{"formula": "clean Ru(0001)", "case": "tricarbonyl(trimethylenemethane)ruthenium adsorbed on a full inhibitor layer of (tert-butyl)(dimethylamino)dimethylsilane (bound by SiMe2(tBu)(NMe2) → SiC8H20N* + ½ H2; 1.9 per nm²), less one molecule per cell,, 1.57 nm² of surface per supercell", "xc": "r²SCAN+rVV10", "remark": "not checked against measurements", "molecular E_ads, negative for exothermic adsorption [eV]": -3.33}
{"formula": "clean Cu(111)", "case": "reaction Ru(EtCp)2 → C14H17Ru* + H* (by C-H scission; Ru(EtCp)2 = bis(ethylcyclopentadienyl)ruthenium) at a full inhibitor layer of butyl(dimethylamino)dimethylsilane (bound by SiMe2(nBu)(NMe2) → SiC8H20N* + ½ H2; 1.3 per nm²), less one molecule per cell,, 1.48 nm² of surface per supercell", "xc": "r²SCAN+rVV10", "remark": "not checked against measurements; an unconfirmed saddle; the inhibitors move aside, over an unknown barrier", "transition-state level, with the zero of energy at the separated reactants [eV]": 0.47, "activation barrier from the adsorbed state [eV]": 1.59, "transition-state destabilization by the inhibitor (positive if raised), inhibited minus uninhibited surface at their respective best sites [eV]": 0.52}
{"formula": "bare TiN(100)", "case": "RuO4 adsorbed on a full inhibitor layer of benzaldehyde (bound by benzaldehyde → benzaldehyde*; 2.2 per nm²), 1.78 nm² cell", "xc": "r²SCAN+rVV10", "shortest O–Ti distance between the molecule and the surface (O in the molecule, Ti in the surface) [Å]": 1.76, "elevation of the precursor's Ru above the highest non-hydrogen atom of the undisturbed layer [Å]": -1.3, "net Bader charge of the adsorbed molecule [e]": -2.00}
{"formula": "(101)-oriented α-cristobalite SiO2 with single ≡Si–OH groups at a surface concentration of 4.9 nm⁻²", "case": "MoCl5 adsorbed on a full inhibitor layer of (dimethylamino)trimethylsilane (bound by SiMe3(NMe2) + H* → SiC3H9* + C2H7N; 2.5 per nm²), less one molecule per cell,, 1.63 nm² surface unit cell, gas-phase pressure of 10 Pa", "xc": "transition-state theory on rev-vdW-DF2//r²SCAN+rVV10", "remark": "not checked against measurements; with estimated vibrations", "base-10 logarithm of the equilibrium fractional coverage of the intact adsorbate at 400 °C, without reactions": -8.4}
{"formula": "amorphous HfO2 with 6.7 OH/nm²", "case": "reaction Hf(NEtMe)4 → HfC12H32N4(H)* (in which the surface's O-H bond parts, with what it took from the surface in brackets; Hf(NEtMe)4 = tetrakis(ethylmethylamido)hafnium) at a full inhibitor layer of butanethiol (bound by BuSH + OH* → C4H9S* + H2O; 3.3 per nm²), 1.19 nm² surface unit cell, gas-phase pressure of 10 Pa", "xc": "transition-state theory on optB88-vdW//r²SCAN+rVV10", "remark": "not checked against measurements; from a constrained structure, not a true saddle; one patch of a glass that a learned potential made; the product can fall back, so it assumes a further step that takes 1 s; the top may be a constrained point on the way into the layer; with estimated vibrations", "log10 of the site-normalised net rate (s⁻¹) at 250 °C, parallel reactions not considered": -3.3, "log10 of the site-normalised net rate (s⁻¹) at 350 °C, parallel reactions not considered": -5.7}
{"formula": "clean W(110)", "case": "reaction HfCp2Me2 → Hf(C5H5)2Me* + Me* (HfCp2Me2 = bis(cyclopentadienyl)dimethylhafnium) at a full inhibitor layer of butanethiol (bound by BuSH → C4H9S* + ½ H2; 6.1 per nm²), 1.48 nm² of surface per supercell", "xc": "rev-vdW-DF2//r²SCAN+rVV10", "remark": "not checked against measurements; a surface atom is drawn up, over an unknown barrier; from a constrained structure, not a true saddle", "transition-state level, with the zero of energy at the separated reactants [eV]": 8.12, "activation barrier from the adsorbed state [eV]": 8.52}
{"formula": "amorphous Si3N4 with 4.3 NH2 and 4.3 NH per nm²", "case": "reaction Ru(tmm)(CO)3 → Ru(tmm)(CO)2* + CO (Ru(tmm)(CO)3 = tricarbonyl(trimethylenemethane)ruthenium) at a full inhibitor layer of 1,2-ethanedithiol (bound by ethanedithiol + NH2* → C2H5S2* + NH3; 3.4 per nm²), 1.16 nm² cell", "xc": "HSE06-D3(BJ)//r²SCAN+rVV10", "remark": "not checked against measurements; its edge-sharing tetrahedra may be unusually reactive; one patch of a glass that a learned potential made; the reference layer relaxed to a lower form; the slab has a lower form", "transition-state level, with the zero of energy at the separated reactants [eV]": 1.92, "transition-state destabilization by the inhibitor (positive if raised), inhibited minus uninhibited surface at their respective best sites [eV]": 1.08, "reaction energy from the separated reactants to the adsorbed products [eV]": 1.84, "ΔE_rxn (separated reactants → separated products) [eV]": 1.71}